DFT results

When the reaction MoO(NH)Cl2* → MoOCl2* + NH* on Mo/N-terminated β-Mo2N(001) is calculated with harmonic transition-state theory on RPBE//rev-vdW-DF2, the lg(k_fwd/s⁻¹) at 200 °C is -2.8, the lg(k_fwd/s⁻¹) at 300 °C is 0.0, the lg(k_fwd/s⁻¹) at 400 °C is 1.9 and the log₁₀(k_−1/s⁻¹), reverse step, per site with θ = 1 for each reacting adsorbate, T = 300 °C is 3.9. We ran r²SCAN+rVV10 on r²SCAN geometries on one impact of a neutral 25 eV H atom on clean Ru(0001) (perpendicular incidence, nominal impact point 0.1 Å from the topmost Ru, incidence axis 0.10 Å from Ru in the top layer and 1.48 Å from Ru 2.0 Å below that layer, T_s = 0 K, evaluated at the projectile's force maximum) (remark: not checked against measurements; the pseudopotentials make the closest collision's repulsion too high; one trajectory, not a mean; leaves out the loss to the electrons, which may be larger) and found that its PE vs. resting slab + distant projectile is 24.66 eV. When COH* on the Si-terminated hexagonal MoSi2(10-11) surface is calculated with RPBE//rev-vdW-DF2 (remark: the same calculation in rev-vdW-DF2 missed its lab check), the formation energy referenced to gas-phase CH4, H2O and H2 is 2.48 eV. When the reaction MoO2Cl2 → MoO2Cl* + Cl* on clean Co(0001) (0.84 nm² periodic slab model) is calculated with rev-vdW-DF2//r²SCAN+rVV10 (remark: not checked against measurements), the reaction energy to the adsorbed products relative to the separated reactants (annealed surface) is -2.68 eV. When the reaction BH3(g) + Cl* → BH2* + HCl(g) (exchange with a surface group; the two bonds swap partners) at a surface Si atom on Cl-covered Si(110) (1.25 nm² cell) is calculated with ωB97M-V//r²SCAN+rVV10 (remark: not checked against measurements; includes the strain of a crowded layer), the ΔE_rxn from the separated reactants to the separated products is 0.46 eV. When the transition state of the gas-phase ligand exchange NbBr5 + SiH3N(CH3)2 → Nb(N(CH3)2)Br4 + SiH3Br (S = 0 pathway) is calculated with ωB97X-D3(BJ), the breaking Nb–Br bond length is 2.71 Å, the MBO of the breaking Nb–Br bond is 0.63, the breaking Si–N bond length is 2.17 Å, the MBO of the breaking Si–N bond is 0.43, the length of the forming Nb–N bond is 2.14 Å and the MBO(Nb···N) for the bond being formed is 0.66. We ran HSE06//r²SCAN+rVV10 on the removal of one surface atom as SiF4(g) on fluorine-modified β-Si3N4(10-10), obtained from the clean surface by replacing 1.5 N/nm² with 3 F apiece (in-plane supercell area: 1.32 nm2) (remark: not checked against measurements; a rebuilt layer, which a real surface needn't reach; an upper bound) and found that its lowest removal energy found among the sites, with any ligands supplied by the surface is 10.01 eV. When the reaction SiBr3I* → SiBr2I* + Br* on Si-terminated Mo3Si(110) is calculated with RPBE//rev-vdW-DF2 (remark: DFT didn't follow the whole path), the apparent activation barrier, referenced to the gas-phase reactant is 0.35 eV. When the gas-phase reaction GaCl2(OAc) → GaCl2 + OAc is calculated with a collision-limit estimate on ωB97M(2)//PBE0-D3(BJ) (remark: not checked against measurements), the log10 of an upper bound on the high-pressure rate constant in s⁻¹ at 200 °C is -30.7, the log10 of an upper bound on the high-pressure rate constant in s⁻¹ at 300 °C is -22.0 and the log10 of an upper bound on the high-pressure rate constant in s⁻¹ at 400 °C is -15.8. When In migration by the interstitial mechanism in HfZrO4 [Pc] (an ordered alloy, path: the lowest for long-range travel along one line, charge +1) is calculated with PBEsol (remark: not checked against measurements), the migration energy is 1.41 eV. When the reaction EtSH → SEt* + H* (by S-H scission, with the H going to the surface's N; EtSH = ethanethiol) on bare TiN(100) (1.16 nm² cell) is calculated with rev-vdW-DF2//r²SCAN+rVV10 (remark: r2SCAN+rVV10 missed its lab check on barriers), the E_TS − E_IS, with the adsorbed state as initial state (IS) is 0.31 eV and the ΔE_TS (vs. separated reactants) is -0.44 eV. We ran PBEsol on the non-polar Pbcn phase of HfO2 (polar-phase (101) in-plane lattice, ε_∥ = +1%, this phase in its lowest-energy epitaxial orientation) (remark: not checked against measurements) and found that its smallest of the three pseudocubic lattice parameters is 5.068 Å, its middle pseudocubic lattice parameter is 5.121 Å and its longest edge of the pseudocubic cell is 5.529 Å. When the dissociation of adsorbed CHCHO into adsorbed CCHO and H on Mo(321) is calculated with rev-vdW-DF2, the transition-state C–H bond length for the bond being broken is 1.43 Å, the magnitude of the TS imaginary frequency with the slab atoms held fixed is 688 cm⁻¹, the net Bader charge on the adsorbate in the activated complex is -1.55 e and the ZPE correction to the forward barrier is -0.16 eV. When Cu replacing Al (Cu(Al)) in alpha-Al2O3 [R-3c, no. 167] (charge 0, spin 1, about C3 symmetry, nucleus: Al with 6 O at 1.86 to 1.97 Å, 2.79 Å from the atom with the most spin, mean of 3 alike) is calculated with HSE06 (remark: the isotropic part lacks core polarization), the principal ²⁷Al hyperfine coupling of smallest magnitude is -2.82 MHz, the principal ²⁷Al hyperfine coupling of second-largest magnitude is -4.48 MHz and the ²⁷Al principal hyperfine constant A_ii (largest in magnitude) is -4.82 MHz. When B on P's site in zinc-blende GaP [F-43m] (charge -2, no free-carrier scattering, 1e20 defects/cm³) is calculated with HSE06 (partly with r²SCAN force constants) + T-matrix and Boltzmann transport (remark: the same calculation in r2SCAN missed its lab check on dopants that give free carriers; the defect's scattering is probably a little low), the 200 K lattice thermal conductivity is 136 W/m·K, the 400 K lattice thermal conductivity is 64.7 W/m·K and the 600 K lattice thermal conductivity is 41.3 W/m·K. We ran RPBE on rescaled r²SCAN geometries on F bound to the Al vacancy in cubic NiAl [Pm-3m, no. 221] (remark: not checked against measurements; the lone vacancy reconstructs, with one Ni atom moved from its own site to a site of Al) and found that its log₁₀(N_vac/N_host) for a trapped F fraction of 0.5 at T = 100 °C is -26.0, its log₁₀(N_vac/N_host) for a trapped F fraction of 0.5 at T = 400 °C is -14.6 and its log₁₀(N_vac/N_host) for a trapped F fraction of 0.5 at T = 800 °C is -9.3. When the gas-phase reaction InCl3(PMe3) → InCl3 + PMe3 is calculated with PBE0-D3(BJ), the d(In-P) to the leaving ligand in the reactant is 2.584 Å, the Wiberg-Mayer bond order to the leaving group (total) is 0.61, the compliance-based force constant of the bond that breaks is 100 N/m, the Bader fragment charge of the leaving ligand before dissociation is 0.33 e and the D_e to unrelaxed fragments is 201 kJ/mol. When gaseous NiCl2(NHMe2) (name: dichloro(dimethylamine)nickel) is calculated with ωB97M-V without VV10//ωB97X-D3(BJ), the dipole moment μ is 5.41 D. We ran harmonic transition-state theory on RPBE//rev-vdW-DF2 on the decomposition of *P2 to 2 *P over tetragonal WSi2(112) with silicon termination (remark: the surface itself rearranges) and found that its lg(k_fwd/s⁻¹) at 200 °C is 8.7, its lg(k_fwd/s⁻¹) at 300 °C is 9.4, its lg(k_fwd/s⁻¹) at 400 °C is 9.9 and its log₁₀(k_−1/s⁻¹), reverse step, per site with θ = 1 for each reacting adsorbate, T = 300 °C is 6.9. We ran PBEsol on Pca2₁ ZrO2 with 6.25% Y on cation sites, compensated by vacancies on 1.56% of O sites ((001) epitaxial film, biaxial strain of -2%, alloy modelled by one Zr30Y2O63 SQS, spatially uniform switching by oxygen transit through the metal planes, via Pbcm) (remark: the same calculation in r2SCAN+rVV10 missed its lab check; real films switch at far lower fields) and found that its intrinsic coercive field from the maximum slope of the switching path, forward is 17.1 MV/cm and its intrinsic coercive field from the maximum slope of the switching path, backward is 17.9 MV/cm. When random substitution of tantalum by silicon in cubic TaN [Fm-3m, no. 225] (defect-to-lattice-site ratio 12.0:100, corresponding to 24% of the tantalum positions) is calculated with PBEsol (remark: the perfect host distorts too; many defects may have changed form on relaxing), the shortest Si–Si distance is 2.58 Å, the smallest separation between any silicon atom and its nearest tantalum neighbour is 2.51 Å, the smallest separation between any silicon atom and its nearest nitrogen neighbour is 1.69 Å, the shortest Ta–Ta distance is 2.67 Å, the smallest separation between any tantalum atom and its nearest nitrogen neighbour is 2.05 Å and the shortest N–N distance is 2.48 Å. When a polar orthorhombic Hf0.5Zr0.5O2(111) thin film (space group Pca2_1) with vanadium (111) top and bottom electrodes shorted together (6 cation layers thick, ordered alloy, bcc V strained to match the film, abrupt interfaces, single domain, polarization referenced to cubic fluorite) is calculated with PBEsol on r²SCAN+rVV10 geometries (remark: the same calculation in HSE06 missed its lab check; an electrode reconstructed), the conduction-band offset from the electrode Fermi level (P away from the interface) is 0.81 eV, the electron barrier Φ_e at the interface with positive bound polarization charge is 0.98 eV, the hole SBH at the interface on the tail side of the polarization vector is 3.20 eV and the p-type Schottky barrier with polarisation pointing towards the interface is 3.03 eV. When the Ru(CO)5/Al(CH3CH(CH2)CH3)3 thermal ALD process for RuAl on the Al-terminated RuAl(100) surface (doses: 10 Pa for 2 s then 100 Pa for 10 s, with 5 s purges) is calculated with a mean-field microkinetic model on rev-vdW-DF2 (worse than guessing on published processes) (remark: this model missed its lab check; growth from the precursor alone may be false; the model has no sink for the precursor's carbon, so any that stays limits growth; no growth of RuAl, with solid Al2O3 favoured; that may be false, as this functional puts deposition too far uphill; the co-reactant alone keeps depositing its own metal), the net Al gain per ALD cycle at a substrate temperature of 300 °C is 0.026 atoms/nm² and the net Ru gain per ALD cycle at a substrate temperature of 300 °C is 0.00 atoms/nm². We ran transition-state theory on optB88-vdW//r²SCAN+rVV10 on 2,2,6,6-tetramethyl-3,5-heptanedione (enol) adsorbed on clean W(110) (1.48 nm² periodic slab model) (remark: not checked against measurements) and found that its activation energy for molecular desorption from the Arrhenius equation at 250 °C is 2.71 eV, its decadic logarithm of the molecular desorption rate constant in s⁻¹ at 150 °C is -11.6, its decadic logarithm of the molecular desorption rate constant in s⁻¹ at 250 °C is -5.4, its decadic logarithm of the molecular desorption rate constant in s⁻¹ at 350 °C is -1.3 and its decadic logarithm of the molecular desorption rate constant in s⁻¹ at 450 °C is 1.7.